Simulation summary

rhombohedral RuMoN2 (R-3m) was studied in r2SCAN meta-GGA, where its volume equals 9.9 Å³/atom. Within GGA-PBE, Pt3PdSi4 (Pm) (+3.6% biaxial strain in the (100) plane) is found to have a density of states within about 0.2 eV of the Fermi level of 0.304 states/eV per atom, an energy relative to the unstrained cell of 32.25 meV/atom and a mean in-plane stress, positive in tension of 8.537 GPa. Within HSE06 hybrid DFT, trigonal Cu2ScAlO4 (P-3m1) (on the lattice of Cu2GaAlO4) is found to have a computed smallest direct gap of 3.334 eV. Within PET-OMat-S (machine-learned potential), trigonal Cd3SSeTe (P3m1) is found to have an elastic constant C44 of 12.01 GPa, a Poisson's ratio (Hill average) of 0.346, a longitudinal speed of sound in a polycrystal of 3.446 km/s, a transverse speed of sound in a polycrystal of 1.671 km/s and an elastic Debye temperature of 178.6 K. hexagonal GaS (P6_3mc) was studied in optB88-vdW (remark: doubtful), where its mean electron mass equals 0.19 m_e. trigonal MgZnPI (P3m1) (at 4 GPa) was studied in GGA-PBEsol, where its lattice constant a equals 4.173 Å, its lattice constant c equals 6.600 Å, its density equals 4.131 g/cm³, its mean distance to the nearest neighbour equals 2.399 Å, its shortest distance from Zn to its first shell of neighbours equals 2.208 Å and its longest distance from Zn to its first shell of neighbours equals 2.208 Å. monoclinic SnSi11 (Cm) was studied in r2SCAN meta-GGA, where its energy of formation equals 0.15 eV/atom. cubic W2Pt (Fm-3m) (on the lattice of W2Ni) was studied in EAM (force field), where its lowest optical phonon at the zone centre (negative if imaginary) equals 167.3 cm⁻¹. Within r2SCAN meta-GGA, monoclinic GaAl3Sb4 (Cc) is found to have a mean distance from the Sb site to its 4 nearest neighbours of 2.673 Å. orthorhombic Sr2ScNbO6 (Pmm2) (on the lattice of Ba2ScNbO6) was studied in GGA-PBE, where its hole mass (harmonic mean over directions) equals 1.599 m_e. Within DFT-LDA, tetragonal TaVS5 (I4mm) is found to have a density of states within about 0.2 eV of the Fermi level of 0.574 states/eV per atom. cubic perovskite SrNbO3 (Pm-3m) (-1.5% uniaxial strain along [110]) was studied in DFT-LDA, where its density of states within about 0.2 eV of the Fermi level equals 0.225 states/eV per atom, its energy relative to the unstrained cell equals 1.685 meV/atom and its uniaxial stress, positive in tension equals -2.950 GPa.